formula, space group, case, theory, remark, result
NaO2Br, "P21/c, No. 14", "neutral native oxygen interstitial, 32-atom cell", r²SCAN, -, largest shift of a host atom 0.445 Å
BaSiSe3, "C2/m, No. 12", "(001) facet, 16.0 Å film", HSE, -, electron affinity 2.33 eV
WRuO4, "Cmmm, No. 65", "neutral missing oxygen atom (next to 2 Ru and 1 W), 24-atom cell", r²SCAN, -, density of states within about 0.4 eV of the Fermi level 0.444 states/eV per atom
Cd2HgSSe2, "P3m1, No. 156", "(11-20) facet, 6.4 Å film", HSE, -, mean distance to the nearest neighbour 2.554 Å; distance between the film's outermost nuclei 4.746 Å; shortest distance between two atoms 2.464 Å
CeSbTe, -, "(001)-oriented slab, about 9 Å thick, with Se for the outermost Te", r²SCAN, -, net moment 0.32 μB per atom
Al8NP7, P-4m2, "neutral P interstitial, 64-atom cell, from the pure elements", optB88-vdW, doubtful: it includes the strain energy of another functional's geometry, defect formation energy 3.58 eV
Pd3Ag2Sn, "P2/m, No. 10", "(001) facet, 13.9 Å film", HSE, -, computed band gap 0.00 eV
SrZnGa, "Imm2, No. 44", -, HSE, -, density of states within about 0.4 eV of the Fermi level 0.351 states/eV per atom
Ta2Nb5, "I4/mmm, No. 139", "neutral missing niobium atom (site 3 of 3), 35-atom cell", r²SCAN, -, mean outward shift of the defect site's first shell of neighbours -0.089 Å; largest shift of a host atom 0.095 Å
Hf2PdCu, "P4/mmm, No. 123", -, PBEsol+DMFT, -, largest lasting moment of a d shell in the paramagnet 0.028 μB; largest instantaneous moment of a d shell 0.827 μB; mass enhancement of the quasiparticles 1.004
InMnF3, "P-1, No. 2", -, r²SCAN, not the ground state, largest spin moment on one atom 4.349 μB
Ni2Se3, "R-3c, No. 167", "neutral native selenium interstitial, 30-atom cell", PBEsol+DMFT, -, largest lasting moment of a d shell in the paramagnet 0.182 μB; largest instantaneous moment of a d shell 1.079 μB